Calculated properties

MACE-MPA-0 (machine-learned potential) gives the (001) face of orthorhombic N3 Ti1 Zr2 [Immm, No. 71] (4.7 Å thick layer) a surface formation energy of 2.55 J/m^2.

DFT (PBE) gives the (110) face of thortveitite (Sc2Si2O7) (10.3 Å thick layer) a surface formation energy of 0.79 J/m^2.

MACE-MPA-0 (machine-learned potential) predicts that the (001) surface of AuAl [Pnma] (12.5 Å film) has a surface formation energy of 1.00 J/m^2.

DFT-LDA predicts that the (11-20) surface of CaAl2Si2 [P-3m1] (4.2 Å film) (remark: doubtful: it includes the strain energy of another functional's geometry) has a surface formation energy of 1.03 J/m^2.

r2SCAN meta-GGA predicts that the (100) face of tetragonal B2 Co1 V1 [I-4m2, No. 119] (5.9 Å thick layer) has a surface formation energy of 3.92 J/m^2.

DFT (PBEsol) predicts that the (010) face of monoclinic Hf1 O4 Zr1 [P2_1/m, No. 11] (5.4 Å thick layer) has a surface formation energy of 1.70 J/m^2.

r2SCAN meta-GGA gives the (110) face of orthorhombic Si4 Ta1 Ti1 [F222, No. 22] (6.2 Å thick layer) a surface formation energy of 2.58 J/m^2.

PET-MAD-S 1.6 (machine-learned potential) predicts that the (11-20) face of CuPt-ordered In2PAs (6.3 Å thick layer) has a surface formation energy of 0.69 J/m^2.